DFT results

Q: What does r2SCAN give for Pb4Zr3O10 in I4/mmm (lattice fixed to that of Ba4Zr3O10)?
A: The calculated electronic band gap is 2.5 eV.